DFT results

Compound  Space group  Case  Theory  Remark  Result
HfZrO₄  Pc, #7  Ge-on-Hf substitution, alloy with ordered site occupancies, energetically preferred defect structure taken separately for each charge  DFT (r2SCAN)  not checked against measurements  relaxation volume for q = -2, E_F at the VBM 9.6 Å^3; defect relaxation volume in charge state -2 at E_F = E_CBM 5.4 Å^3; dE_f/dε_∥ ((001) biaxial strain, tension positive, charge state -2, E_F = E_VBM) -186 meV/%; strain derivative of the defect formation energy under uniaxial tension along [100], charge state -2, Fermi level at the VBM -16 meV/%
alpha-Al₂O₃  -  Ta-on-Al substitution, most favourable atomic arrangement for each defect charge  DFT (r2SCAN)  not checked against measurements  relaxation volume for q = +2, E_F at the VBM 10.1 Å^3; defect relaxation volume in charge state +2 at E_F = E_CBM 26.0 Å^3; dE_f/dε_∥ ((001) biaxial strain, tension positive, charge state +2, E_F = E_VBM) -87 meV/%; strain derivative of the defect formation energy under uniaxial tension along [100], charge state +2, Fermi level at the VBM -31 meV/%
L12 Al₃Sc  Pm3̄m, #221  Si-on-Al substitution  DFT (r2SCAN)  not checked against measurements  trace of the relaxation volume tensor -3.7 Å^3; min. slope of formation energy vs. (001) in-plane biaxial tensile strain across orientational variants of the defect 28 meV/%; upper bound over defect orientations of the formation energy change per unit tensile biaxial strain in the (001) plane 48 meV/%; strain derivative of the defect formation energy for uniaxial stress along [100] (tensile strain positive), minimum over defect orientations 4 meV/%; strain sensitivity of the defect formation energy under [100] uniaxial tensile stress, signed maximum over orientations 20 meV/%
Al₃Y  P6₃/mmc, #194  off-center Cl_Y  DFT (r2SCAN)  another form has nearly the same energy  Ω_rel (supercell size: 288 sites) 0.8 Å^3; nearest defect atom–Al distance 2.46 angstrom; Cl defect-atom offset from the site center, Δr 0.94 angstrom; QTAIM charge of the Cl defect atom -1.16 e
monoclinic HfO2  P21/c  interstitial Ag, in the lowest form on its migration path  DFT (r2SCAN)  a rival form or path lies close; not checked against measurements  relaxation volume for q = +2, E_F at the VBM 11.7 Å^3; defect relaxation volume in charge state +2 at E_F = E_CBM 13.5 Å^3
beta-Si₃N₄  -  C–vacancy defect pair (C_N–Va_N), most favourable atomic arrangement for each defect charge  DD-r²SCAN  not checked against measurements  relaxation volume in charge state 0 0.7 Å^3; rate of change of formation energy with (001) in-plane biaxial tensile strain at charge 0 6 meV/%; strain sensitivity of the defect formation energy under [100] uniaxial tensile stress, signed minimum over orientations (q = 0) 0 meV/%; strain derivative of the defect formation energy for uniaxial stress along [100] (tensile strain positive), charge state 0, maximum over defect orientations 5 meV/%
rock-salt MgO  -  Zr-on-Mg substitution, most favourable atomic arrangement for each defect charge  DD-r²SCAN  not checked against measurements  relaxation volume in charge state 0 10.7 Å^3
face-centered cubic Pt  -  C in an interstitial position, in the most stable geometry along its diffusion pathway  RPBE  the same calculation in PBEsol missed its lab check  trace of the relaxation volume tensor 11.8 Å^3